Calculated properties

Compound & Space group & Functional & Atomic volume [Å³/atom] \\
\hline
BeSe2TeZn2 & Cm & DFT-PBEsol & 22.2 \\